{"formula": "wurtzite AlN", "sg": "P63mc", "case": "Hf on Al's site next to a vacancy of N, charge +1, spin 1/2, about Cs symmetry, nucleus: Al with 4 N at 1.87 to 1.90 Å, 3.28 Å from the atom with the most spin, mean of 2 alike", "xc": "PBEsol on HSE06 geometries", "quadrupole coupling eQVzz/h of ²⁷Al [MHz]": -2.69, "net spin on the atom (in its Voronoi cell) [electrons]": 0.003}
{"formula": "theta-alumina", "case": "N_O-N_O associate, charge -1, spin 1/2, on the O site with 3 Al at a mean 1.79 Å and the O site with 3 Al at a mean 1.79 Å, about C2h symmetry, nucleus: Al with 3 O at 1.77 to 1.80 Å and 1 N at 1.78 Å, 1.78 Å from the atom with the most spin, mean of 4 alike", "xc": "PBEsol on HSE06 geometries", "remark": "this charge is never the stable one", "quadrupole coupling eQVzz/h of ²⁷Al [MHz]": -8.22, "net spin on the atom (in its Voronoi cell) [electrons]": 0.006}